Calculated properties

Task: estimate the HSE06 result for a neutral vacancy on the Cd sublattice (site 4 of 5) in Cd5Se4Te2Zn [Cm] (36 atoms per supercell, pure elements as reference) (remark: doubtful: it includes the strain energy of another functional's geometry).
Answer: defect formation energy 4.08 eV

Task: estimate the r²SCAN+SOC result for a neutral S vacancy (next to 1 Hf and 2 Sn) in a sheet of HfSn2S3Se3 (27-atom cell, from the pure elements) (remark: doubtful: it includes the strain energy of another functional's geometry).
Answer: defect formation energy 2.18 eV

Q: What does PBEsol give for neutral Y on the Al site in Al3FeSn2Y3 [P-62m] (27 atoms per supercell, pure elements as reference)?
A: The defect formation energy is 1.00 eV.

Q: What does r²SCAN give for neutral interstitial O in HgSSe2Zn2 [Pm] (24 atoms per supercell, pure elements as reference)?
A: The defect formation energy is 0.01 eV.

Task: estimate the HSE06 result for a neutral vacancy on the Ni sublattice in Ni2PdS4 [I41/amd] (28 atoms per supercell, pure elements as reference) (remark: doubtful: it includes the strain energy of another functional's geometry).
Answer: defect formation energy 3.41 eV

Task: estimate the rev-vdW-DF2 result for a neutral Ni-on-Ru antisite in Sc2RuNi [Fm-3m] (32-atom cell, from the pure elements) (remark: doubtful: it includes the strain energy of another functional's geometry).
Answer: defect formation energy 0.17 eV

Task: estimate the HSE06 result for a neutral native Te interstitial in AgPt2Te3 [P-3m1] (36 atoms per supercell, pure elements as reference) (remark: doubtful: it includes the strain energy of another functional's geometry).
Answer: defect formation energy 0.87 eV

Task: estimate the HSE06 result for a neutral vacancy on the Mg sublattice in MgPb2S2Se [I4/mmm] (30 atoms per supercell, pure elements as reference) (remark: doubtful: it includes the strain energy of another functional's geometry).
Answer: defect formation energy 4.12 eV

Q: What does vdW-DF2 give for a neutral vacancy on the S sublattice (site 4 of 8) in HfS4Sn [P3m1] (48 atoms per supercell, pure elements as reference) (remark: doubtful: it includes the strain energy of another functional's geometry)?
A: The defect formation energy is 0.99 eV.

Q: What does PBEsol give for a neutral vacancy on the N sublattice (site 6 of 8) in N6Zn [C2] (42-atom simulation cell, Zn-rich chemical potentials)?
A: The defect formation energy is 0.76 eV.

Task: estimate the PBEsol result for neutral Ag on the Au site in AgAu4Mg2Zn [P4/mmm] (32 atoms per supercell, pure elements as reference).
Answer: defect formation energy 0.37 eV

Task: estimate the PET-OMat-S (machine-learned potential) result for a neutral native Rb interstitial in H5PtRb3 [P4/mbm] (36 atoms per supercell, pure elements as reference).
Answer: defect formation energy 0.76 eV

Task: estimate the r²SCAN result for neutral Mo on the Al site (next to 7 Mo and 5 Nb) in Al2Mo7Nb5Pt2 [Pm] (32 atoms per supercell, pure elements as reference).
Answer: defect formation energy 1.00 eV

Task: estimate the vdW-DF result for a neutral Pd interstitial in PtPd3In4 [R3] (32-atom cell, from the pure elements) (remark: doubtful: it includes the strain energy of another functional's geometry).
Answer: defect formation energy 3.31 eV

Task: estimate the r²SCAN result for a neutral Ag interstitial in AgBiOSe [P4/nmm] (32-atom cell, from the pure elements).
Answer: defect formation energy 2.06 eV

Task: estimate the PBEsol result for neutral Cu on the Cd site in stannite CdCu2GeS4 (32 atoms per supercell, pure elements as reference).
Answer: defect formation energy 0.77 eV

Task: estimate the HSE06+D3(BJ) result for a neutral vacancy on the S sublattice (site 7 of 10) in S10Sn2Ti2Zr [P3m1] (45 atoms per supercell, pure elements as reference) (remark: doubtful: it includes the strain energy of another functional's geometry).
Answer: defect formation energy 2.20 eV

Q: What does r²SCAN give for a neutral Te vacancy (next to 3 Pb) in a sheet of PbZnTe2 (36-atom cell, from the pure elements)?
A: The defect formation energy is 1.91 eV.

Task: estimate the SevenNet-l3i5+D3(BJ) (machine-learned potential) result for a neutral native O interstitial in ordered LaCd0.5Zn0.5AsO [P-4m2] (32 atoms per supercell, pure elements as reference).
Answer: defect formation energy -1.59 eV

Q: What does r²SCAN+D3(BJ) give for a neutral vacancy on the Cl sublattice (site 3 of 3) in Cl3Ti [C2/c] (32-atom simulation cell, Ti-rich chemical potentials)?
A: The defect formation energy is 0.68 eV.

Q: What does r²SCAN give for a neutral vacancy on the Ca sublattice in Ca2Pd3Si [R-3m] (24 atoms per supercell, pure elements as reference)?
A: The defect formation energy is 1.30 eV.

Task: estimate the r²SCAN result for a neutral vacancy on the As sublattice (site 2 of 6) in As6Ga5In2Sb [Imm2] (28 atoms per supercell, pure elements as reference).
Answer: defect formation energy 2.85 eV

Q: What does r²SCAN+rVV10 give for a neutral vacancy on the W sublattice (next to 12 Co, 1 Nb and 3 Ta) in ordered Ta0.5Nb0.5WCo4 [P3m1] (36 atoms per supercell, pure elements as reference) (remark: doubtful: it includes the strain energy of another functional's geometry)?
A: The defect formation energy is -1.17 eV.

Task: estimate the r²SCAN result for a neutral vacancy on the O sublattice in Cd2OS [P3m1] (36 atoms per supercell, pure elements as reference).
Answer: defect formation energy 2.72 eV

Q: What does r²SCAN+SOC give for a neutral Pt vacancy in MoRhPt [I4mm] (27-atom cell, from the pure elements) (remark: doubtful: it includes the strain energy of another functional's geometry)?
A: The defect formation energy is 2.62 eV.

Q: What does r²SCAN+rVV10 give for neutral Pt on the S site (next to 3 Nb) in Nb2PtS4Se2 [C2/m] (27 atoms per supercell, pure elements as reference)?
A: The defect formation energy is 2.00 eV.

Task: estimate the PBEsol result for a neutral vacancy on the Ge sublattice (4-fold site) in Ge4HfN8Si [R3m] (28 atoms per supercell, pure elements as reference).
Answer: defect formation energy 8.26 eV

Q: What does PET-MAD-S 1.6 (machine-learned potential) give for neutral Sc on the Ir site (site 1 of 3) in Ge3Ir4ScSr2 [P-4m2] (30 atoms per supercell, pure elements as reference)?
A: The defect formation energy is 0.63 eV.

Q: What does optPBE-vdW give for a neutral vacancy on the Ag sublattice in AgGeO5Ta [C2/c] (32 atoms per supercell, pure elements as reference) (remark: doubtful: it includes the strain energy of another functional's geometry)?
A: The defect formation energy is 0.68 eV.

Task: estimate the PET-OMat-S (machine-learned potential) result for a neutral vacancy on the Co sublattice in Co2V2Zn [P4/mbm] (30 atoms per supercell, pure elements as reference).
Answer: defect formation energy 1.33 eV

Q: What does r²SCAN+rVV10 give for a neutral vacancy on the Si sublattice in ordered Sn0.25Ge0.25Si0.5O2 [P2/m] (48 atoms per supercell, pure elements as reference)?
A: The defect formation energy is 14.80 eV.

Q: What does r²SCAN+SOC give for a neutral vacancy on the Nb sublattice (site 1 of 2) in CNb [P63/mmc] (48-atom simulation cell, Nb-rich chemical potentials)?
A: The defect formation energy is 4.71 eV.